Simulation summary

r2SCAN+rVV10 run on Bi1 F3 P6 (space group P-1) finished: theoretical least direct gap = 0.17 eV